DFT results

With DFT (r2SCAN), we obtain for an O atom (bonded to 1 In and 2 Ga; 3.07 Å from the defect) at interstitial H (charge +1; as a hydroxyl; nearest metals Ga at 2.4 Å, In at 2.7 Å, In at 2.7 Å, Ga at 3.0 Å and Zn at 3.3 Å) in amorphous In-Ga-Zn oxide (In:Ga:Zn = 1:3:2) (remark: such values missed their lab check; a learned potential made the glass) a NQCC C_Q for ¹⁷O of 5.64 MHz and an electric field gradient asymmetry parameter of 0.36.